First-principles data

Nb<sub>2</sub>WMoSe<sub>8</sub> in Pmm2, No. 25, under biaxial strain of +1% in the (010) plane by DFT-LDA → density of electronic states g(E) within roughly 0.4 eV on either side of the Fermi level 0.548 states/eV per atom
cubic BaSnO<sub>3</sub> by DFT (PBEsol) (remark: doubtful) → direction-averaged hole mass m<sub>h</sub> (harmonic mean) 0.933 m_0
WMoSe<sub>2</sub>Te<sub>2</sub> in P3m1, No. 156 by PBE+D3(BJ) → electron band mass 0.46 m_0
CaSrTi2O6 in P4/mmm by SCAN (remark: doubtful: it includes the strain energy of another functional's geometry) → E<sub>f</sub> -3.5 eV per atom
ScSbSe2Te, sheet by DFT-LDA → E<sub>f</sub> -0.8 eV per atom
Y3NbO7 in Cmmm, at 10 GPa by HSE06@PBE → calculated bandgap 4.7 eV
Ni<sub>4</sub>TiAl<sub>3</sub> in Im-3m, No. 229 by DFT-LDA → density of electronic states g(E) within roughly 0.2 eV on either side of the Fermi level 0.608 states/eV per atom
Sc2InAlN4 in P4/mmm, -1.5% uniaxial strain along [001] by DFT (PBEsol) → average volume per atom 11 Å3/atom
hexagonal close-packed Zr, [11-20] axis strained uniaxially by +2% by DFT (PBE) (remark: without LO-TO splitting) → highest-frequency Γ mode without LO–TO splitting 148 cm-1
Sr<sub>2</sub>CaWO<sub>6</sub> in Pmmn, No. 59 by DFT (PBEsol) → E<sub>f</sub> -2.8 eV per atom
CuZnS<sub>2</sub> in P-4m2, No. 115 by PET-OMat-S (machine-learned potential) → elastic stiffness coefficient c<sub>44</sub> 29.80 GPa, Poisson's ratio (Voigt–Reuss–Hill average) 0.376, polycrystalline longitudinal elastic wave velocity v<sub>l</sub> 4.893 km/s, isotropic aggregate V<sub>S</sub> 2.179 km/s, θ<sub>D</sub> from elastic constants 274.7 K
Ba<sub>3</sub>SnTi<sub>2</sub>O<sub>9</sub> in P4/mmm, No. 123, (100) plane strained biaxially by +1%, remaining dimensions unchanged by r2SCAN+D3(BJ)-ATM → calculated smallest valence-to-conduction band gap at the same k-point 2.345 eV
CdIn<sub>4</sub>As<sub>4</sub>Te in R3m, No. 160 by MACE-MPA-0 (machine-learned potential) → lowest ω<sub>opt</sub>(Γ) (< 0 if imaginary) 22.84 cm-1
BaMnGe<sub>3</sub>O<sub>9</sub> in P-6c2, No. 188 by PBE+U → net spin moment 0.0 μB/atom
Fe<sub>2</sub>Ni in P-3m1, No. 164 by DFT (PBE) → density of electronic states g(E) within roughly 0.2 eV on either side of the Fermi level 0.961 states/eV per atom, average band velocity magnitude at E<sub>F</sub> 3.023 10⁵ m/s, spin polarization near the Fermi level -61.54 %, largest atomic spin magnetic moment 2.522 Bohr magnetons
TaSi<sub>4</sub>C<sub>5</sub> in P3m1, No. 156 by PET-OMat-S (machine-learned potential) → average volume per atom 11 Å3/atom